Compound & Symmetry & Functional & Net magnetic moment [μB per atom] \\
\hline
Cu2ScGaO4 & P-3m1 & r²SCAN+U & 0.0 \\